Calculations on monoclinic ordered Mg0.5Zn0.5SiN2 in Pc, No. 7 with PBEsol yield an energy of mixing from ZnSiN2 and MgSiN2 in the Pna21 structure of -3.545 meV/atom.

With PBE+D2, we obtain for triclinic ordered Mg0.75Zn0.25SiN2 in P1, No. 1 (remark: doubtful: it includes the strain energy of another functional's geometry) an energy of mixing from ZnSiN2 and MgSiN2 in the Pna21 structure of -4.035 meV/atom.